(11$\bar{2}$0) Sn$_{2}$AuPd$_{2}$ surface (P3m1, trigonal), 6.7 Å slab / PBEsol / surface energy 0.94 J/m2
SnHf$_{3}$C$_{4}$ (P$\bar{4}$3m, cubic) / PBE / directional harmonic mean hole mass ⟨1/m$_{h}$*⟩⁻¹ 0.999 mₑ / G$_{H}$ 44.70 GPa / Hill-averaged Young's modulus 121.5 GPa / maximum zone-centre vibrational frequency of the computational cell 686.9 cm^-1 / mixing enthalpy with respect to F$\bar{4}$3m HfC and F$\bar{4}$3m SnC 63.15 meV/atom
WHfO$_{5}$ (Pm, monoclinic) / PBE / a-axis length 3.914 angstrom / lattice constant b 3.825 angstrom / unit-cell parameter c 6.659 angstrom / density 7.470 g/cm3 / average nearest-neighbor distance 1.906 angstrom / average bond length from W to its 6 closest atoms 1.937 angstrom
(11$\bar{2}$0) HgCdSTe surface (P3m1, trigonal), 6.5 Å slab / LDA / average nearest-neighbor distance 2.519 angstrom / separation of the film's two opposite outermost atomic planes 4.913 angstrom / min. internuclear distance 2.420 angstrom